Simulation summary

CaF2-type CoSi2; PBEsol; density of states at the Fermi energy 0.339 states/eV per atom; Fermi-surface average of vF 7.613 10⁵ m/s
VNiCu in Imm2, #44, [001] axis strained uniaxially by -1.5%; r2SCAN (remark: doubtful: the k-mesh, or the interpolation on it, may be too coarse); density of states at the Fermi energy 0.613 states/eV per atom
TiMo in Cmmm; PBEsol; density of states at the Fermi energy 1.162 states/eV per atom; Fermi-surface average of vF 4.525 10⁵ m/s
ThCr2Si2-type BaPd2As2 in I4/mmm, on the lattice of BaNi2As2; LDA; density of states at the Fermi energy 0.871 states/eV per atom
MgCuSe2 in P3m1, #156, sheared by +4.5% between the [11-20] and [0001] axes; PW91; density of states at the Fermi energy 0.608 states/eV per atom; Fermi-surface average of vF 3.213 10⁵ m/s
HfZrCN in P-6m2; PBE; density of states at the Fermi energy 0.252 states/eV per atom
Ta2MoCd in Fm-3m, #225; WC (remark: doubtful); density of states at the Fermi energy 0.206 states/eV per atom; Fermi-surface average of vF 2.374 10⁵ m/s
CoSb6S2 in P-62m, #189; r2SCAN; density of states at the Fermi energy 0.525 states/eV per atom
FeMoPSb in P3m1, on the lattice of FeMoPAs; PBEsol; density of states at the Fermi energy 0.562 states/eV per atom; Fermi-surface average of vF 2.865 10⁵ m/s
YHfZr3AlN2 in P3m1, #156; PBEsol; density of states at the Fermi energy 0.641 states/eV per atom
Ta2NbSi6 in C222, #21, at 7.5 GPa; WC; density of states at the Fermi energy 0.342 states/eV per atom
TlAuNAs in R3m, at 3 GPa; LDA; density of states at the Fermi energy 0.460 states/eV per atom; Fermi-surface average of vF 7.100 10⁵ m/s